[SevenNet-l3i5 (machine-learned potential)] CsCd₂BO₃Cl₂ (R32): shear modulus (Hill average) = 8.32 GPa, Young's modulus (Hill average) = 22.01 GPa, elastic constant C11 = 50.42 GPa, elastic constant C12 = 20.76 GPa, elastic constant C13 = 12.79 GPa, elastic constant C33 = 19.14 GPa
[HISS] CrPt₂Pd (P4/mmm): density of states within about 0.4 eV of the Fermi level = 0.534 states/eV per atom, spin polarisation near the Fermi level = 52.82 %, largest spin moment on one atom = 3.614 μB